First-principles data

When the neutral Sc self-interstitial in Sc7NiI12 in R-3, rhombohedral (supercell of 40 atoms) is calculated with B1WC (remark: doubtful: the cells may be in different spin or electronic states, so their differences needn't come from the stated change), the theoretical largest energy gap near the Fermi level is 0.836 eV, the theoretical energy gap between occupied and unoccupied states is 0.836 eV and the total spin moment m_s of the cell is 1 Bohr magnetons.
When a Ba-on-Sr substitution in Sr2VNbO6 in C2/m, monoclinic (1 in every 6 substituted) is calculated with GGA-PBEsol, the average DOS within approximately ±0.4 eV of the Fermi level is 0.345 states/eV per atom, the spin polarization P close to the Fermi level is 40.19 %, the total spin moment m_s of the cell is 3.196 Bohr magnetons and the largest atomic spin magnetic moment is 0.841 Bohr magnetons.